First-principles data

Calculations on LiY2OsO6 (P21/c, no. 14) with HSE06 hybrid DFT yield a net magnetic moment μ of 0.3 μ_B/atom. Calculations on Na2SnBrI3 (I4mm, no. 107) (pressure: 1.5 GPa) with HSE06 hybrid DFT yield a V/N of 40 Å³ per atom. Calculations on NpH3 (P-3m1, no. 164) with DFT-LDA yield a net magnetic moment μ of 0.0 μ_B/atom. With HSE06 hybrid DFT, we obtain for ScMn2Ga4 (I4/mmm, no. 139) (remark: doubtful) a compression modulus of 70 GPa. Calculations on Ag2HgGeTe4 (Pmn21, no. 31) with DFT (PBEsol) yield an optical reflectance for 589 nm light of 38.26 %, a refractive index at a wavelength of 589 nm of 3.778, an Im(ñ) at 589 nm of 1.283, a refractive index at a wavelength of 193 nm of 1.353 and an Im(ñ) at 193 nm of 1.971. With optPBE-vdW, we obtain for RuRhNiAg (Cmm2, no. 35) (remark: doubtful: it includes the strain energy of another functional's geometry) a heat of formation of 0.4 eV/atom. Calculations on C7H9NO2S (P1, no. 1) with r2SCAN+D3(BJ) yield a calculated lowest direct bandgap of 4.357 eV. With DFT (PBEsol), we obtain for Nb4InGaC2 (P-6m2) a near-Fermi-level density of states (DOS, window half-width ≈ 0.2 eV) of 0.431 states/eV per atom. Calculations on KRuF6 (R-3, no. 148) with DFT (PBEsol) yield a V/N of 15 Å³ per atom. Calculations on Nb2SSeTe2 (P3m1, no. 156) with r2SCAN+D3(BJ) yield a near-Fermi-level density of states (DOS, window half-width ≈ 0.2 eV) of 0.907 states/eV per atom, an elastic stiffness constant C11 of 133.5 GPa, an elastic stiffness constant C12 of 38.49 GPa, an elastic stiffness constant C13 of 16.36 GPa, an elastic stiffness constant C33 of 45.74 GPa and an elastic stiffness constant C44 of -11.00 GPa. With HSE06 hybrid DFT, we obtain for Nb5Pb (Cmmm, no. 65) a Debye temperature derived from elastic moduli of 308.3 K. Calculations on SnZrVS6 (P3m1) with rev-vdW-DF2 yield a V/N of 21 Å³ per atom. Calculations on SrLaZn2Si2 (P-3m1, no. 164) ((0001)-plane biaxial strain: +1.5%) with sX-LDA yield a near-Fermi-level density of states (DOS, window half-width ≈ 0.2 eV) of 0.395 states/eV per atom. With DFT (PBEsol), we obtain for ZrRuFeGe (F-43m) a longitudinal sound speed in the polycrystalline material of 6.037 km s⁻¹, a v_t (polycrystal) of 3.185 km s⁻¹ and a Debye temperature derived from elastic moduli of 438.5 K. With DFT-LDA, we obtain for Cu2TiTe3 (P21/m, no. 11) (remark: doubtful: it includes the strain energy of another functional's geometry) a heat of formation of -0.3 eV/atom. With HSEsol, we obtain for BaZn2Si (R3m, no. 160) a near-Fermi-level density of states (DOS, window half-width ≈ 0.2 eV) of 0.327 states/eV per atom and a mean Fermi speed of 4.431 10⁵ m/s.